Simulation summary

- Ag₂BaIn₅ (Immm): r²SCAN absorption cross section per particle volume (C_abs/V) for a small sphere immersed in water, 400 to 700 nm 14 μm²/μm³, absorption cross section per particle volume (C_abs/V) for a small sphere immersed in water, 700 to 1350 nm 2.9 μm²/μm³